When Cu2Rb2S4Ti (P42/mcm) is calculated with r²SCAN shifted to the HSE06 gap, the onset of direct absorption at 1 per μm is 3.07 eV, the calculated onset above band gap is 0.44 eV, the onset of direct absorption at 10 per μm is 3.30 eV, the direct absorption at 589 nm is 0.00 per μm and the efficiency of an ideal solar cell 0.5 μm thick by direct absorption is 3.2 %.
We ran r²SCAN shifted to the HSE06 gap on O12TiTl2U3 (R-3m) and found that its onset of direct absorption at 1 per μm is 4.10 eV, its calculated onset above band gap is 0.59 eV, its onset of direct absorption at 10 per μm is 4.30 eV, its direct absorption at 589 nm is 0.00 per μm and its efficiency of an ideal solar cell 0.5 μm thick by direct absorption is 0.1 %.
When C18H28FeN14O2Se2 (P-1) is calculated with r²SCAN+rVV10 shifted to the HSE06 gap, the onset of direct absorption at 1 per μm is 4.08 eV, the calculated onset above band gap is 0.07 eV, the onset of direct absorption at 10 per μm is 4.92 eV, the direct absorption at 589 nm is 0.00 per μm and the efficiency of an ideal solar cell 0.5 μm thick by direct absorption is 0.0 %.
We ran r²SCAN+rVV10 shifted to the HSE06 gap on C3H5BrCuN3S (P21/c) and found that its onset of direct absorption at 1 per μm is 3.68 eV, its calculated onset above band gap is 0.05 eV, its onset of direct absorption at 10 per μm is 3.80 eV, its direct absorption at 589 nm is 0.00 per μm and its efficiency of an ideal solar cell 0.5 μm thick by direct absorption is 0.6 %.
We ran r²SCAN+rVV10 shifted to the HSE06 gap on Cl4KLiPb (P21/m) and found that its onset of direct absorption at 1 per μm is 5.02 eV, its calculated onset above band gap is 0.12 eV, its onset of direct absorption at 10 per μm is 5.15 eV, its direct absorption at 589 nm is 0.00 per μm and its efficiency of an ideal solar cell 0.5 μm thick by direct absorption is 0.0 %.
When CrLi4NbO12Te2 (P1) is calculated with r²SCAN shifted to the HSE06 gap, the onset of direct absorption at 1 per μm is 3.38 eV, the calculated onset above band gap is 0.62 eV, the onset of direct absorption at 10 per μm is 5.00 eV, the direct absorption at 589 nm is 0.00 per μm and the efficiency of an ideal solar cell 0.5 μm thick by direct absorption is 2.0 %.
When Cs2IN3 (P4/mbm) is calculated with r²SCAN shifted to the HSE06 gap with spin–orbit coupling, the onset of direct absorption at 1 per μm is 5.39 eV, the calculated onset above band gap is 0.21 eV, the onset of direct absorption at 10 per μm is 5.71 eV, the direct absorption at 589 nm is 0.00 per μm and the efficiency of an ideal solar cell 0.5 μm thick by direct absorption is 0.0 %.
When Ba4Mn3O12Ti (R-3m) is calculated with r²SCAN+U shifted to the HSE06 gap, the onset of direct absorption at 1 per μm is 3.71 eV, the calculated onset above band gap is 0.11 eV, the onset of direct absorption at 10 per μm is 3.86 eV, the direct absorption at 589 nm is 0.00 per μm and the efficiency of an ideal solar cell 0.5 μm thick by direct absorption is 0.5 %.
When ClCs3I2 (P-3m1) is calculated with r²SCAN+rVV10 shifted to the HSE06 gap, the onset of direct absorption at 1 per μm is 5.06 eV, the calculated onset above band gap is 0.04 eV, the onset of direct absorption at 10 per μm is 5.52 eV, the direct absorption at 589 nm is 0.00 per μm and the efficiency of an ideal solar cell 0.5 μm thick by direct absorption is 0.0 %.
We ran r²SCAN+rVV10 shifted to the HSE06 gap on C13H17BrN2O (P21) and found that its onset of direct absorption at 1 per μm is 4.79 eV, its calculated onset above band gap is 0.02 eV, its onset of direct absorption at 10 per μm is 4.94 eV, its direct absorption at 589 nm is 0.00 per μm and its efficiency of an ideal solar cell 0.5 μm thick by direct absorption is 0.0 %.
We ran r²SCAN shifted to the HSE06 gap on MgO6Ta2 (P321) and found that its onset of direct absorption at 1 per μm is 5.17 eV, its calculated onset above band gap is 0.04 eV, its onset of direct absorption at 10 per μm is 5.36 eV, its direct absorption at 589 nm is 0.00 per μm and its efficiency of an ideal solar cell 0.5 μm thick by direct absorption is 0.0 %.
We ran r²SCAN+rVV10 shifted to the HSE06 gap on Br3EuRb (I4/mcm) and found that its onset of direct absorption at 1 per μm is 3.49 eV, its calculated onset above band gap is 0.55 eV, its onset of direct absorption at 10 per μm is 4.04 eV, its direct absorption at 589 nm is 0.00 per μm and its efficiency of an ideal solar cell 0.5 μm thick by direct absorption is 1.9 %.